Computed values

compound, symmetry, method, remark, result
Ag4Ga2La (010), "Cmmm, orthorhombic", DFT-PBEsol, -, surface energy 1.1 J/m²
Sc5AsSe4, Immm, DFT-r2SCAN, -, spread of the superconducting gap over the Fermi surface in r2SCAN 64 %; coherence length without defects in r2SCAN 168 nm; London penetration depth without defects in r2SCAN 48 nm; product of λ and the phonons' mean square energy in r2SCAN 192 meV²; logarithmic mean energy of the phonons that couple in r2SCAN 15.4 meV
AsInTeZn (010), "Pmm2, orthorhombic", DFT-r2SCAN, -, surface energy 0.4 J/m²
C36 MgNi2, -, "r²SCAN+rVV10, from the Fermi surface", -, mean plasma frequency 3.43 eV
CdInAsS, R3m, DFT-HSE06, -, lattice thermal conductivity along a at 300 K by the Boltzmann equation in HSE06 14.61 W/(m K); lattice thermal conductivity along b at 300 K by the Boltzmann equation in HSE06 14.61 W/(m K); lattice thermal conductivity along c at 300 K by the Boltzmann equation in HSE06 14.92 W/(m K); free path beyond which half of the heat is carried at 300 K by the Boltzmann equation in HSE06 241.7 nm; mean lattice thermal conductivity with one isotope of each element at 300 K by the Boltzmann equation in HSE06 14.96 W/(m K); share of the heat-carrying phonons' scattering that is by four-phonon collisions at 300 K by the Boltzmann equation in HSE06 20.8 %
Ag4CdIn (111), "F-43m, cubic", DFT-r2SCAN, perhaps lowered by a distortion, surface energy 0.7 J/m²
WNiB2, Amm2, isotropic Eliashberg theory in r²SCAN, -, superconducting temperature by isotropic Eliashberg theory in r2SCAN 4.3 K
Ga4K2O7, "P-31m, trigonal", PBE0, -, net moment 0.0 μB per atom
Ta2Te3, "C2/m, monoclinic", r²SCAN+D4, -, bulk modulus 39 GPa
CaO8V2Zr, "I-4m2, tetragonal", DFT-HSE06, -, calculated least direct gap 3.98 eV
BaMg2Se3, "Immm, orthorhombic", r²SCAN+rVV10, -, bulk modulus 51 GPa
O7V3Zn, "Pnma, orthorhombic", r²SCAN+U, -, shear modulus 38 GPa; Young's modulus 98 GPa
BRh6Ti2, "Fm-3m, cubic", DFT-r2SCAN, -, volume 13 Å³ per atom
Ag2AsCuTe4, "I-42m, tetragonal", r²SCAN+rVV10, -, shear modulus 11 GPa; Young's modulus 30 GPa
SrV2O5, Pmmn, DFT-HSE06, -, calculated least direct gap 3.32 eV
LiPSn, "R-3m, rhombohedral", Boltzmann equation in the hybrid HSE06, "without scattering by electrons; metallic, and in good metals electrons carry most of the heat; the lattice part leaves out scattering by electrons, so may be too high", ratio of the best direction's lattice thermal conductivity to the worst's at 300 K by the Boltzmann equation in HSE06 1.48; lattice thermal conductivity in its worst direction at 300 K by the Boltzmann equation in HSE06 2.66 W/(m K); mean lattice thermal conductivity in HSE06 at 300 K 3.51 W/(m K)